Formula; Space group; Case; Functional; Remark; Result
Si-N bond breaking by acid hydrolysis (H3O⁺ in water, Si3N4 cluster model SiF3-N(SiH3)2); -; 1 further explicit water, etchant at 1 mol/L, associative path; r²SCAN-D4/SMD//B3LYP-D4; "this method missed its lab check; the change with temperature is unreliable; with so few waters the barrier may be far off; ωB97M-V's Si-N barriers are far below those from measured etch rates"; "log10 of the Eyring rate per bond in s⁻¹ (80 °C, 1 mol/L of etchant) -2.2; log10 of the Eyring rate per bond in s⁻¹ (160 °C, 1 mol/L of etchant) -0.8"
gas-phase ligand exchange Pt(CH3)3Cp + AlCl3 → Pt(CH3)2CpCl + Al(CH3)Cl2; -; -; transition-state theory with Eckart tunneling on ωB97M-V//ωB97X-D3(BJ); "not checked against measurements; a lower saddle may exist"; "log10 of the reaction probability per collision (100 °C, high-pressure limit) -16.4; log10 of the reaction probability per collision (200 °C, high-pressure limit) -14.3; log10 of the reaction probability per collision (300 °C, high-pressure limit) -12.9; log10 of the reaction probability per collision (400 °C, high-pressure limit) -11.9"
Cu; Fm-3m; randomly distributed Ga_Cu substitutional defects, 2.9 per 100 lattice sites; DFT-PBEsol; -; density of states at the Fermi level 0.29 states/(eV atom)
H2O adsorbed on Ir(100); -; -; rev-vdW-DF2; this method missed its lab check; adsorption energy (negative if bound) -0.56 eV
amorphous InGaZnO4 surface at a coverage of 6.9 OH per nm²; -; N atom (bonded to 2 C and Ta, and to Ga of the surface) of intact adsorbed Ta(NMe2)5, coverage 0.86 per nm²; HSE06 ΔSCF on r²SCAN+rVV10 geometries; "not checked against measurements; one small patch, and a learned potential made the glass; the surface is metastable, as it has a lower form; at best metastable, as a reacted form is lower"; core-level N 1s binding-energy shift (relative to N bonded to 2 C and Ta in gaseous Ta(NMe2)5, a mean over 5 such atoms) 0.13 eV
reaction Ru(dmbd)(CO)3(g) + Al(C2H5)3(g) → RuAl(s) + dmbd(g) + 3 C2H4(g) + 3 CO(g) + 3/2 H2(g); -; dmbd: 2,3-dimethylbutadiene; ωB97M(2) with measured sublimation enthalpies and rev-vdW-DF2's formation energy of the solid; the same calculation in ωB97M-V missed its lab check; reaction enthalpy at 298 K 3.59 eV
non-crystalline Ga-Zn oxide of metal composition Ga:Zn = 5:1; -; Ga atom (bonded to 4 O at 1.82 to 1.87 Å) (the lower in coupling of 2 such), defect-free, quenched sample 7; DFT-r2SCAN; "such values missed their lab check; a learned potential made the glass"; "quadrupole coupling C_Q of ⁷¹Ga -10.8 MHz; field-gradient asymmetry η 0.81"
zinc-blende ZnS; -; defect pair of substitutional Al on the Zn site and a Zn vacancy, charge -1, Cs symmetry, local vibrational mode: the highest of 5 found about its light atoms, mainly a stretch of S-Al; RPBE at r²SCAN's lattice; the defect has a further local mode, which wasn't calculated; harmonic wavenumber (64-site cell, one k-point) 475 cm-1
Al2SiO5 in the amorphous state; -; reaction Al-O + H2 → Al-H + H-O of one molecule with one Al-O bond, at one 1.92 Å bond picked for a low transition state, with the attacked Al bonded to 5 O, and the leaving O to 3 Al at angles of 124° and 127° to the bond, at the transition state; r²SCAN+rVV10; a learned potential made the glass; "Bader charge of the attacked Al 2.48 e; Bader charge of the leaving O -1.53 e; Bader charge of the molecule's attacking H -0.51 e; Bader charge of the transferred H 0.40 e"
rs-MgO (16-f.u. supercell, 4 Mg replaced with Cd); -; one quasi-random cell, stress-free, space group P1, pseudocubic axes a ≤ b ≤ c; DFT-PBEsol; the same calculation in r2SCAN+rVV10 missed its lab check; "soft-mode frequency along a 263 cm-1; soft-mode frequency along b 284 cm-1; soft-mode frequency along c 261 cm-1; soft-mode share of the ionic permittivity along a 0.10; soft-mode share of the ionic permittivity along b 0.09; soft-mode share of the ionic permittivity along c 0.21"
pristine α-Al2O3(0001); -; band of the symmetric C-H stretch of CH3 bonded to N (2 modes per cell) at the reacting site after the step SiMe2(NMe2)2 → SiMe2(NMe2)* + NMe2*, 1.4 nm² cell; DFT-PBEsol; "not checked against measurements; other bonds also changed, which the equation doesn't show; the product may have lower forms"; infrared intensity (per cell, field normal to the surface) 19 km/mol
wurtzite AlN; -; O in an interstitial position, net spin 1 μB at charge -1 and 0 μB at charge -2, in a metastable form at charge -2; DFT-HSE06; one charge is never the lowest (negative U); "mass-weighted displacement ΔQ between the charge states (-1/-2) 3.28 amu^½ Å; largest displacement of an atom between the charge states (-1/-2) 0.62 Å"
hydroxylated monoclinic HfO2(-111), with 2.3 terminal OH and 2.3 bridging OH per nm²; -; reaction O-H* + Mn(EtCp)2 → O-Mn(EtCp)* + EtCpH (first ligand exchange), 1.31 nm² cell; ωB97M-V//r²SCAN+rVV10; "r2SCAN+rVV10 missed its lab check on barriers; a lower path may exist; crowded by its periodic images; the gas's spin state is unsure"; transition-state energy (relative to the separated reactants) -0.98 eV
transition state of the gas-phase reaction Hf(MeCp)2(CH3)2 + Si(OH)(CH3)(OSiH3)2 → Hf(OSi(CH3)(OSiH3)2)(MeCp)2(CH3) + CH4; -; "singlet path; second reactant: a molecular model of a silanol beside a methyl; surface modeled: a low-k organosilicate"; ωB97X-D3(BJ); -; "Hf-C distance (breaking bond) 2.52 Å; Hf-C Mayer bond order (breaking bond) 0.73; H-O distance (breaking bond) 1.06 Å; H-O Mayer bond order (breaking bond) 0.59; Hf-O distance (forming bond) 2.33 Å; Hf-O Mayer bond order (forming bond) 0.34"
hydroxylated h-La2O3(0001) with 10.0 OH nm⁻²; -; "surface O atom (bonded to 2 H and 2 La; donating an H bond to O; 0.1 Å above the adsorbate-free surface's top heavy atom) beside reacted SiMe3Cl (split into C3H9Si (on O) and Cl (on La)), coverage 0.83 per nm²"; r²SCAN ΔSCF on r²SCAN+rVV10 geometries; "its lab check passed, but had no case like this; one of several forms of this termination; the surface is metastable, as it has a lower form; the substrate's O line converged slowly; other products may be lower"; initial-state part of the O 1s shift (relative to the substrate's own line) 2.62 eV
TiB2; P6/mmm; Zn solute, rich limits set by the pure elements or spontaneous vacancies, ignoring other compounds; optB86b-vdW on r²SCAN geometries; "not checked against measurements; may not be converged with the cell's size; this route is in doubt"; "equilibrium activation energy of diffusion as an interstitial, from its most stable site (Ti-rich) 8.09 eV; equilibrium activation energy of diffusion as an interstitial, from its most stable site (B-rich) 8.85 eV"
4H-SiC; P63mc; substitutional vanadium on the Si site, 4H polytype, charge 0, spin 1/2, on the quasi-cubic site of Si, about Cs symmetry, nucleus: Si with 4 C at 1.87 to 1.89 Å, 3.09 Å from the atom with the most spin, mean of 2 alike, the higher in isotropic coupling's size of 2 such; DD-PBE0 on HSE06 geometries; -; net spin on the atom (in its Voronoi cell) 0.007 electrons
elementary step HI* + O* → OH* + I* on CoSi2(110) with mixed Co/Si termination; -; -; r²SCAN+rVV10//rev-vdW-DF2; "the same calculation in rev-vdW-DF2 missed its lab check; a lower minimum lies just before the saddle; the top lies below the separated reactants or products"; activation barrier from the separately adsorbed reactants -0.15 eV
formation of [Co(C5H7O2)(H2O)4]²⁺ and 2 H2O from [Co(H2O)6]³⁺ and C5H7O2⁻ in aqueous solution; -; ligand, in any protonation state: acetylacetonate; PBE0-D3(BJ)/SMD//B3LYP-D4 with 12 explicit outer waters; "the same calculation in ωB97M-V/SMD missed its lab check; the method's mean absolute error on like measurements is 3.3 log units"; log10 of the binding constant at 25 °C 19.7
perovskite-type SrZrO3 with 2 La and 1 vacancy, both on the Sr sublattice, per 8 formula units; -; lowest arrangement found, stress-free, space group Pm, pseudocubic axes a ≤ b ≤ c; DFT (LDA); "the same calculation in r2SCAN+rVV10 missed its lab check; the cell is polar, so this may be a frozen ferroelectric's response"; "soft-mode frequency along a 233 cm-1; soft-mode frequency along b 87 cm-1; soft-mode frequency along c 231 cm-1; soft-mode share of the ionic permittivity along a 0.10; soft-mode share of the ionic permittivity along b 0.11; soft-mode share of the ionic permittivity along c 0.10"
Al2Sc; Fd-3m; freestanding 1.53-nm-thick (111)-oriented thin film, 13 atomic layers, both faces Al-terminated and cut 1.64 Å above the next Sc layer, 300 K, current along [10-1]; RPBE on rescaled r²SCAN geometries; not checked against measurements; "ballistic conductance per width 7.86 G₀/nm; ballistic conductance per cross-sectional area 0.394 ×10¹⁵ S/m²; ratio to the bulk's ballistic conductance per area 0.739; ratio to the bulk's conductivity (at the same constant relaxation time) 0.632"
Ga2O3 in the amorphous state; -; "Ga atom (bonded to 4 O; 2.74 Å from the defect) at an O vacancy (charge 0; the missing O was bonded to 3 Ga; nearest metals Ga at 1.6 Å, Ga at 1.6 Å, Ga at 2.7 Å, Ga at 3.1 Å and Ga at 3.6 Å)"; DFT-r2SCAN; "such values missed their lab check; a learned potential made the glass"; "quadrupole coupling C_Q of ⁷¹Ga -10.7 MHz; field-gradient asymmetry η 0.23"
gas-phase formation of MoF4 and HCl from MoClF3 and HF by protonolysis; -; -; PBE0-D3(BJ)//ωB97X-D3(BJ); the same calculation in ωB97M-V missed its lab check on activation energies; activation enthalpy at 298 K (from separated reactants, triplet path) 33.9 kJ/mol
Si2N2O; Cmc21; Al on Si's site next to Al on Si's site, charge +1, spin 3/2, about C1 symmetry, nucleus: Si with 1 O at 1.61 Å and 3 N at 1.71 to 1.74 Å, 1.74 Å from the atom with the most spin, mean of 2 alike; r²SCAN on HSE06 geometries; -; net spin on the atom (in its Voronoi cell) -0.005 electrons
cubic SrTiO3 (Pm-3m) with F at 2.08% of the O positions and a dopant density of 1.0 × 10²¹ /cm³; -; periodic array of neutral dopants, at the undoped r2SCAN lattice, no spin-orbit coupling; TASK on r²SCAN geometries; "the same calculation in HSE06 missed its lab check; forms that distort the whole host were lower"; calculated change in the band gap on doping (between the host-like band edges) 0.151 eV
non-crystalline In-Zn oxide of metal composition In:Zn = 1:2; -; "Zn atom (bonded to 3 O and 1 H; to 4 O without the defect; 1.94 Å from the defect) at an O vacancy holding two H (charge +2; as one H on metal and a hydroxyl; the missing O was bonded to 1 In and 3 Zn; nearest metals Zn at 1.9 Å, Zn at 2.0 Å, In at 2.2 Å, Zn at 2.2 Å and Zn at 2.8 Å)"; DFT-r2SCAN; "such values missed their lab check; a learned potential made the glass"; "quadrupole coupling C_Q of ⁶⁷Zn 36.6 MHz; field-gradient asymmetry η 0.83"
[Pb(C2H7NO)(OH)(H2O)]+ in water; -; "seesaw, singlet, ligand bound by 1 alcohol OH and 1 amine N, protonated at coordinated alcohol O; ligand, in any protonation state: ethanolamine"; ωB97M-V/SMD//B3LYP-D4 with 12 explicit outer waters; -; total intrinsic atomic orbital charge on the outer waters -0.05 e
bond-breaking step BH3* → BH2* + H* on oxygen-precovered molybdenum (110), 10.7 O nm⁻²; -; 1.12 nm² cell; harmonic transition-state theory on RPBE//rev-vdW-DF2; "the layer rearranges into a higher form than its reference, and a lower one may exist; the layer rearranges into a lower form than its reference; the layer has a lower arrangement that the search missed"; log10 of the backward rate constant in s⁻¹ (300 °C, per site at unit coverages) 10.6
non-crystalline In–Ga–Zn oxide with [In]:[Ga]:[Zn] = 1:3:6; -; "Zn atom (bonded to 5 O; to 4 O without the defect; 2.64 Å from the defect) at interstitial H (charge -1; as a hydroxyl; nearest metals Zn at 2.3 Å, Zn at 2.4 Å, Ga at 2.6 Å, Zn at 2.6 Å and In at 3.0 Å)"; HSE06 on r²SCAN geometries; "such values missed their lab check; a learned potential made the glass; metals trap two of the electrons, and in HSE06 such forms are almost never as stable as charge +1; includes a lasting rearrangement of the glass"; quadrupole coupling C_Q of ⁶⁷Zn 32.6 MHz
HCl(ads) → Cl(ads) + H(ads) on Ru(0001) with 6.9 Cl atoms per nm² preadsorbed; -; 1.02 nm² cell; r²SCAN+rVV10//rev-vdW-DF2; "not checked against measurements; an adsorbed state may be short-lived"; reaction energy (each species adsorbed separately) -0.91 eV
non-crystalline In-Zn oxide of metal composition In:Zn = 5:1; -; "In atom (bonded to 5 O; 2.82 Å from the defect) at interstitial H (charge +1; as a hydroxyl; nearest metals In at 2.6 Å, In at 2.7 Å, In at 2.8 Å, In at 2.9 Å and In at 3.1 Å)"; HSE06 on r²SCAN geometries; "such values missed their lab check, which had only other elements; a learned potential made the glass"; quadrupole coupling C_Q of ¹¹⁵In 248 MHz
Hf–O bond cleavage of the Hf(OH)3–OTi(OH)3 cluster (a doped/mixed HfO2 model) by H2O2 in water, O–O bond retained; -; 3 further explicit waters, etchant at 1 mol/L, a path on which the metal first binds the new group; ωB97M-V/SMD//B3LYP-D4; "this method missed its lab check; the metal has fewer neighbors than in many solids, so may react far more easily than its film; the metal may hold too few waters; ωB97M-V's barriers on metals are below measured ones; forms with a further bridge, which can be much lower, were left out"; "gas-phase electronic part of the Gibbs energy barrier at 25 °C 37.5 kJ/mol; continuum solvation part of the Gibbs energy barrier at 25 °C 26.0 kJ/mol; zero-point part of the Gibbs energy barrier at 25 °C -6.9 kJ/mol; thermal enthalpy part of the Gibbs energy barrier at 25 °C -2.1 kJ/mol; entropic (-TΔS) part of the Gibbs energy barrier at 25 °C 3.2 kJ/mol"